| crystal | symmetry | method | lattice parameter along the a axis [Å] | lattice parameter c [Å] | mass per unit volume [g/cc] | average distance from each atom to its closest neighbor [Å] |
|---|---|---|---|---|---|---|
| tetragonal Ba2TaSnO6 | P4/mmm | PBEsol | 4.137 | 8.397 | 7.746 | 2.204 |